fcc platinum (001), 9.9 Å film by DFT (LDA) → density of states within about 0.2 eV of the Fermi level 1.876 states/eV per atom
alpha-LiBi (110), 9.4 Å film by DFT-PBEsol (remark: doubtful) → density of states within about 0.2 eV of the Fermi level 0.490 states/eV per atom
HfZr2Ni3Al3 (Amm2), (010) surface, 5.9 Å film by DFT-PBEsol → density of states within about 0.2 eV of the Fermi level 1.006 states/eV per atom
CoPd, (100) surface slab, about 8 Å thick ({110} on the underlying cubic axes) by DFT-r2SCAN → density of states within about 0.2 eV of the Fermi level 0.856 states/eV per atom, spin polarisation near the Fermi level -68.41 %, largest spin moment on one atom 2.222 μB
CoNi3Si4, (100) film, about 8 Å thick (on the ordered crystal's own axes) by MS2 → density of states within about 0.2 eV of the Fermi level 0.430 states/eV per atom
Ta4VC5 (Immm) by DFT-PBE → density of states within about 0.2 eV of the Fermi level 0.396 states/eV per atom
rock-salt TiN (Fm-3m), (110) surface, 7.5 Å film by DFT-PBE → density of states within about 0.2 eV of the Fermi level 0.513 states/eV per atom
TaW2 (Fmmm), (001) surface, 13.5 Å film by DFT-PBEsol → density of states within about 0.2 eV of the Fermi level 0.606 states/eV per atom
alpha-tin(II) oxide by PBE+D3(BJ) → density of states within about 0.2 eV of the Fermi level 0.037 states/eV per atom
cubic metallic silver (Fm3̄m, no. 225) by DFT-PBE (remark: doubtful) → density of states within about 0.2 eV of the Fermi level 0.260 states/eV per atom
trigonal Ga₂NAs (P3m1, no. 156) by optB86b-vdW → density of states within about 0.2 eV of the Fermi level 0.140 states/eV per atom
monoclinic ScBN₂ (C2/m, no. 12) by BLYP → density of states within about 0.2 eV of the Fermi level 0.106 states/eV per atom
orthorhombic TiVO₄ (100) (Cmmm, no. 65), 9.8 Å film by DFT-PBE → density of states within about 0.2 eV of the Fermi level 0.332 states/eV per atom, spin polarisation near the Fermi level 97.24 %, largest spin moment on one atom 0.995 μB
hexagonal tantalum(IV) selenide (P6₃/mmc, no. 194), 2D form, 2 layers by PBE+D3(BJ) → density of states within about 0.2 eV of the Fermi level 0.803 states/eV per atom
half-Heusler MnCoSb (F4̄3m, no. 216) by DFT-PBE → density of states within about 0.2 eV of the Fermi level 0.598 states/eV per atom, mean Fermi velocity 3.226 10⁵ m/s, spin polarisation near the Fermi level 84.58 %, largest spin moment on one atom 3.184 μB
hexagonal MoAl₅ (101̄0) (P6₃22, no. 182), 8.5 Å film by DFT-r2SCAN → density of states within about 0.2 eV of the Fermi level 0.483 states/eV per atom
orthorhombic Ta₃MoCo₂ (110) (Fmm2, no. 42), 8.5 Å film by DFT-PBEsol → density of states within about 0.2 eV of the Fermi level 1.056 states/eV per atom
tetragonal TiReFeCo (110) (P4mm, no. 99), 8.3 Å film by DFT (LDA) → density of states within about 0.2 eV of the Fermi level 1.390 states/eV per atom, spin polarisation near the Fermi level -7.12 %, largest spin moment on one atom 0.857 μB
monoclinic AgPt₃Au₂ (100) (C2, no. 5), 7.0 Å film by DFT-PBEsol → density of states within about 0.2 eV of the Fermi level 0.839 states/eV per atom
orthorhombic CoNiGeSi (010) (Pmc2₁, no. 26), 5.8 Å film by DFT-r2SCAN → density of states within about 0.2 eV of the Fermi level 0.434 states/eV per atom
B20 manganese silicide (001), 6.7 Å film by AM05 → density of states within about 0.2 eV of the Fermi level 0.619 states/eV per atom, spin polarisation near the Fermi level -35.94 %, largest spin moment on one atom 2.834 μB
rhombohedral Pt₃Pd₂ (101̄1) (R3̄m, no. 166), 9.5 Å film by DFT-PBEsol (remark: doubtful: the average over energy may be far from the value at the Fermi level itself, and can even change the other way) → density of states within about 0.2 eV of the Fermi level 1.886 states/eV per atom
hexagonal BaTl₂ (P6₃/mmc, no. 194) by DFT-PBEsol (remark: doubtful) → density of states within about 0.2 eV of the Fermi level 0.182 states/eV per atom
AgAl (R-3m), (11-20) surface, 5.9 Å film by optB88-vdW → density of states within about 0.2 eV of the Fermi level 0.321 states/eV per atom